Simulation summary

tetragonal MnCuCs₂Br₆ in P4/nmm by r2SCAN+U+rVV10 → mean Bader charge (Cs) 0.85 e, mean Bader charge (Cu) 0.82 e, mean Bader charge (Mn) 1.36 e, mean Bader charge (Br) -0.65 e
monoclinic Ti₂CrAg₂S₆ in C2/m by r2SCAN → net magnetic moment 0.00 μB per atom
cubic MgPo₂ in Pa3̄ by r2SCAN+rVV10 → calculated least direct gap 1.07 eV, calculated band gap with spin-orbit coupling 0.47 eV
tetragonal Mn₄CrTi₃ in P4/mmm by r2SCAN → volume 13.8 Å³ per atom